Calculated properties

With LAK, we obtain for a phosphorus substitutional on germanium (P(Ge)) in ordered Mg2Si0.25Ge0.75 (Pm-3m, #221) (1-in-6 replacement) (remark: doubtful: it includes the strain energy of another functional's geometry) a substitution energy of -0.3 eV.
Calculations on a selenium substitutional on niobium (Se(Nb)) in KNbO3 (Amm2, #38) (1-in-6 replacement) with r2SCAN meta-GGA yield a substitution energy of 9.6 eV.
Calculations on a gold substitutional on palladium (Au(Pd)) (site 3 of 3) in Ge3Pd4SiSr2 (P-4m2, #115) (1-in-16 replacement) with HSE06 hybrid DFT (remark: doubtful: it includes the strain energy of another functional's geometry) yield a substitution energy of 0.7 eV.
Calculations on a titanium substitutional on niobium (Ti(Nb)) in NbS (P-3m1, #164) (1-in-18 replacement) with DFT (PBEsol) yield a substitution energy of -1.1 eV.
With r²SCAN+D3(BJ)-ATM, we obtain for a bismuth substitutional on titanium (Bi(Ti)) in Ruddlesden–Popper O7Sr3Ti2 (1-in-8 replacement) a substitution energy of 9.3 eV.
Calculations on Sb substituting for Cr in C15 NbCr2 (Fd-3m) (1 in 16) with rMS-RPBEl yield a substitution energy of -0.3 eV.
With r2SCAN meta-GGA, we obtain for a sulfur substitutional on carbon (S(C)) in C2Hf4N3Ti (Immm, #71) (1-in-6 replacement) a substitution energy of 1.0 eV.
With HSE06 hybrid DFT, we obtain for Ga substituting for Ti in CaTi2O4 (Cmcm) (1 in 12) (remark: doubtful: the cell isn't fully relaxed) a substitution energy of 3.4 eV.
Calculations on a gallium substitutional on tin (Ga(Sn)) in La3O3Sn (C2/m, #12) (1-in-4 replacement) with r2SCAN meta-GGA (remark: doubtful) yield a substitution energy of 0.8 eV.
With HSE06 hybrid DFT, we obtain for a carbon substitutional on nitrogen (C(N)) in BHf5N4 (I4/m, #87) (1-in-12 replacement) (remark: doubtful: it includes the strain energy of another functional's geometry) a substitution energy of 1.2 eV.
With r2SCAN meta-GGA, we obtain for a nickel substitutional on titanium (Ni(Ti)) (site 1 of 2) in BaO3Ti (C2221, #20) (1-in-6 replacement) a substitution energy of 8.4 eV.
Calculations on an aluminum substitutional on zinc (Al(Zn)) in N2SiZn (I-42d, #122) (1-in-8 replacement) with DFT-LDA (remark: doubtful: it includes the strain energy of another functional's geometry) yield a substitution energy of 0.1 eV.
Calculations on a germanium substitutional on tin (Ge(Sn)) in Cu2Sn (P4/nmm, #129) (1-in-8 replacement) with r²SCAN+SOC (remark: doubtful: it includes the strain energy of another functional's geometry) yield a substitution energy of 0.3 eV.
With r²SCAN+SOC, we obtain for a lithium substitutional on copper (Li(Cu)) (6-fold site) in Cu3Ni3S8 (R-3m, #166) (1-in-6 replacement) a substitution energy of -0.9 eV.
With vdW-DF-C09, we obtain for a lanthanum substitutional on yttrium (La(Y)) in CuSe2Y (P21/c, #14) (1-in-8 replacement) (remark: doubtful: it includes the strain energy of another functional's geometry) a substitution energy of -0.1 eV.
Calculations on a cobalt substitutional on copper (Co(Cu)) (next to 8 Al and 2 Ru) in Al8Cu2IrRu (P422, #89) (1-in-8 replacement) with MS1 (remark: doubtful: it includes the strain energy of another functional's geometry) yield a substitution energy of -0.4 eV.
Calculations on a bromine substitutional on sulfur (Br(S)) in CsFeLiS2 (Cmme, #67) (1-in-12 replacement) with r²SCAN+rVV10 yield a substitution energy of 0.6 eV.
Calculations on a gallium substitutional on aluminum (Ga(Al)) (next to 4 P) in Al4NP3 (Amm2, #38) (1-in-24 replacement) with r2SCAN meta-GGA yield a substitution energy of 0.4 eV.
With r2SCAN meta-GGA, we obtain for a tungsten substitutional on molybdenum (W(Mo)) in MoNi2Ru2 (I4mm, #107) (1-in-5 replacement) a substitution energy of 0.1 eV.
Calculations on a bismuth substitutional on tellurium (Bi(Te)) (site 1 of 2) in Cd2Hg2SeTe3 (Pmm2, #25) (1-in-12 replacement) with PET-OMat-S+D3(BJ) (machine-learned potential) yield a substitution energy of 1.4 eV.
Calculations on Cl substituting for O (site 1 of 4) in SrSnO3 (C2221) (1 in 24) with r2SCAN meta-GGA yield a substitution energy of 3.7 eV.
Calculations on a radium substitutional on cesium (Ra(Cs)) in Br6Cs2FeNa (I4/mmm, #139) (1-in-6 replacement) with MS-B86bl (remark: not the ground state; doubtful: it includes the strain energy of another functional's geometry) yield a substitution energy of -2.2 eV.
With r2SCAN meta-GGA, we obtain for a cobalt substitutional on manganese (Co(Mn)) in Al2FeMnRh4 (P4/mmm, #123) (1-in-4 replacement) a substitution energy of 1.2 eV.
With r2SCAN meta-GGA, we obtain for K substituting for Sr in Ba5Sr2Ca5 (C2/m) (1 in 6) a substitution energy of 0.5 eV.